Compound, Case, Functional, Remark, "Filled KS defect level vs. CBM, q = 0 [eV]"
oxygen vacancy in amorphous indium–tin–zinc oxide (In:Sn:Zn atomic ratio 4:1:1), avg. over sites, HSE06 (relaxed in HSE06), "a learned potential made the glass; probably too shallow; leaves out levels buried in the valence band, so may be too shallow; some of its traps are shallow in r2SCAN, and may ionise in a larger cell", -0.92